Simulation summary

Pd2CoTi2Si4 (P-3m1), ε = +1.6% along [11-20], all other strain components zero by HISS -> density of states within about 0.2 eV of the Fermi level 0.418 states/eV per atom, energy relative to the unstrained cell 2.995 meV/atom, uniaxial stress, positive in tension 3.890 GPa
Pb2AgAu2Pd3 (Amm2) by PBEsol -> density of states within about 0.2 eV of the Fermi level 0.504 states/eV per atom